| compound | case | method | remark | palladium–hydrogen bond length [Å] | smallest bond length d(Pd–Pd) [Å] | upper end of the Pd–Pd bond-length range [Å] | substrate–adsorbate bond distance d(Pd–Si) [Å] |
|---|---|---|---|---|---|---|---|
| pristine palladium (111) substrate | surface Pd atom (bonded to H and 9 Pd, and to Si of the adsorbate; 0.1 Å above the adsorbate-free surface's top heavy atom; one of 4 alike) beside reacted Si2H6 (split into 2 × SiH (on Pd) and 4 × H (on Pd)), at a coverage of 0.95/nm² | r²SCAN+rVV10 | other products may be lower | 1.84 | 2.72 | 2.88 | 2.25 |